CuSc$_{3}$Si$_{2}$ in No. 62 | r²SCAN | Sc 3d electron count per atom (filled states) 1.8 | occupied Sc 3d band centre relative to E$_{F}$ -1.76 eV | Cu 3d electron count per atom (filled states) 9.6 | occupied Cu 3d band centre relative to E$_{F}$ -3.91 eV | Si 3p electron count per atom (filled states) 3.5 | occupied Si 3p band centre relative to E$_{F}$ -2.52 eV